| compound | symmetry | system | theory | remark | result |
|---|---|---|---|---|---|
| AlIn$_{5}$N$_{3}$Sb$_{3}$ | P3m1 | - | MS-B86bl | - | density of states within about 0.4 eV of the Fermi energy 0.305 states/eV per atom |
| C$_{12}$H$_{10}$N$_{2}$Te$_{2}$ | P1 | - | r2SCAN+D3(BJ)-ATM+SOC | doubtful: the cell isn't fully relaxed | effective mass of electrons 3.96 m_0 |
| RuFeCa$_{3}$S$_{8}$ | R3m | - | PBEsol | - | mean atomic volume 21 Å³ per atom |
| TaNb2Ni2Al7 | Cm | at 8 GPa | r²SCAN | - | density of states within about 0.4 eV of the Fermi energy 0.541 states/eV per atom |
| GaIrTiMg | F-43m | - | PBEsol | - | heat of formation -0.6 eV per atom |
| Pd$_{3}$S | Cmcm | under uniaxial strain of -3% in the [100] direction | r²SCAN | - | density of states within about 0.2 eV of the Fermi energy 0.331 states/eV per atom; E$_{strain}$ 6.866 meV per atom; axial stress under uniaxial loading (tensile positive) -4.973 GPa |
| RhZnSi$_{2}$ | P4/nmm | under uniaxial strain of +3% in the [010] direction | r²SCAN | - | mean atomic volume 15 Å³ per atom |
| C14H8Fe2N6O4S4 | P-1 | at 2 GPa | HSE06+D3 | - | hole effective mass m$_{h}$* harmonically averaged over directions 2.309 m_0; max. atomic spin moment m$_{s}$ 3.220 μ_B |